| crystal | space group | method | vibrational free energy (50 K) [meV/atom] | vibrational free energy (100 K) [meV/atom] | vibrational free energy (200 K) [meV/atom] | vibrational free energy (298 K) [meV/atom] | vibrational free energy (600 K) [meV/atom] | vibrational free energy (1000 K) [meV/atom] |
|---|---|---|---|---|---|---|---|---|
| CdZnS₂ | Pna2₁ | DFT-r2SCAN | 35 | 31 | 12 | -17 | -149 | -382 |
| rocksalt PbPo | - | r2SCAN+rVV10 | 7 | -6 | -49 | -105 | -320 | -665 |
| MgPdO₃ | R3c | DFT-r2SCAN | 76 | 75 | 70 | 58 | -12 | -160 |
| α-Zn₃(PO₄)₂ | - | DFT-r2SCAN | 85 | 83 | 74 | 57 | -25 | -186 |
| Li3SbS3 | Pna21 | DFT-r2SCAN | 42 | 39 | 25 | 0.0 | -115 | -326 |
| AgCu₂PS₄ | Pmn2₁ | DFT-r2SCAN | 40 | 36 | 18 | -10 | -136 | -362 |
| KYP₂O₇ | P2₁/c | DFT-r2SCAN | 86 | 83 | 72 | 55 | -31 | -197 |
| antifluorite Rb₂Se | - | r2SCAN+rVV10 | 12 | 3 | -33 | -80 | -271 | -584 |
| CuMnHfSe4 | Imma | DFT-r2SCAN | 25 | 19 | -4 | -39 | -190 | -449 |
| beta-GeSe₂ | P2₁/c | r2SCAN+rVV10 | 28 | 22 | -2 | -37 | -187 | -444 |
| D022 TiAl₃ | - | DFT-r2SCAN | 49 | 48 | 39 | 21 | -74 | -259 |
| alpha-AgCuPO₄ | - | DFT-r2SCAN | 75 | 73 | 60 | 41 | -53 | -231 |
| Ag₆CrF₁₂ | R3̄ | DFT-r2SCAN | 36 | 32 | 12 | -18 | -151 | -386 |
| AgCuS | Pnma | DFT-r2SCAN | 26 | 18 | -9 | -47 | -207 | -479 |
| Sr3Te2Se | P-3m1 | r2SCAN+rVV10 | 18 | 12 | -16 | -56 | -223 | -503 |
| delta-WO₃ | - | DFT-r2SCAN | 75 | 74 | 65 | 49 | -35 | -199 |
| Ti₃O | P3̄1c | DFT-r2SCAN | 55 | 54 | 45 | 28 | -63 | -241 |
| tau-MnAl | P4/mmm | DFT-r2SCAN | 45 | 43 | 33 | 12 | -91 | -285 |
| Ga₃AsSe₃ | Cm | r2SCAN+rVV10 | 30 | 26 | 5 | -27 | -166 | -410 |
| Cu₂SnSeS₂ | Cmc2₁ | DFT-r2SCAN | 31 | 26 | 5 | -27 | -167 | -412 |
| Rb₂WCl₆ | C2/m | r2SCAN+U+rVV10 | 25 | 18 | -8 | -45 | -203 | -471 |
| Li₄Ca₃Si₂N₆ | C2/m | DFT-r2SCAN | 80 | 80 | 74 | 61 | -9 | -157 |
| AlCrRhO₆ | P4₂nm | DFT-r2SCAN | 79 | 79 | 74 | 63 | -4 | -147 |
| InWO₄ | Cmmm | r2SCAN+U | 68 | 67 | 58 | 42 | -44 | -212 |